First-principles data

Task: estimate the HISS result for the O-substituted N dangling bond (two Si and one Ga back-bond) near the interface of Si3N4 grown on the polar faces of Al0.25Ga0.75N (a-Si3N4, 1.4 Å from interface 1 on metal-polar Al0.25Ga0.75N(0001)) (remark: one site in one model; the defect moves or rebonds away from this site; its depth differs with its charge; the same calculation in HSE06 missed its lab check).
Answer: (0/-2) charge transition level above the VBM of Al0.25Ga0.75N 4.37 eV

Q: What does r2SCAN give for N replacing O near the interface between an Al2O3 overlayer and Al0.25Ga0.75N(0001) (N-face (000-1) Al0.25Ga0.75N/a-Al2O3 interface 2, site 2.9 Å into the Al2O3, bonded to 3 Al) (remark: one site in one model; one charge is only metastable; includes a wider rearrangement of the stack; not converged with the cell's size; its depth differs with its charge; the same calculation in HSE06 missed its lab check)?
A: The (+3/+2) charge transition level above the VBM of Al0.25Ga0.75N is -0.12 eV.

Q: What does HISS give for Ga_Si near the SiO2/Al0.25Ga0.75N polar-face interfaces (depth 1.2 Å in a-SiO2 from interface 2 with the N face (000-1) of Al0.25Ga0.75N, site with 1 N and 3 O neighbours) (remark: one site in one model; a metastable level in HSE06; includes a wider rearrangement of the stack; involves a charge at which the stack's own anions bond to each other; the same calculation in HSE06 missed its lab check)?
A: The (+1/0) charge transition level above the VBM of Al0.25Ga0.75N is 2.53 eV.